{"compound": "cubic Ni3Ta", "space_group": "Pm-3n, #223", "method": "HISS", "density of states within about 0.2 eV of the Fermi level [states/eV per atom]": 0.518}
{"compound": "Sc2InTe", "space_group": "R3m", "method": "PBEsol", "density [g/cm³]": 5.631, "mean distance to the nearest neighbour [Å]": 2.899, "lattice constant a [Å]": 3.762, "lattice constant c [Å]": 23.99, "mean distance from the Te site to its 6 nearest neighbours [Å]": 2.857}
{"compound": "rhombohedral Ga5InBAs7", "space_group": "R3m, #160", "system": "uniaxial [0001] strain of -3%", "method": "r2SCAN", "mean transverse strain [%]": 0.653}
{"compound": "orthorhombic Sc3SeP2", "space_group": "Immm, #71", "method": "PET-OMat-S (machine-learned potential)", "lowest optical phonon at the zone centre (negative if imaginary) [cm⁻¹]": 122.3}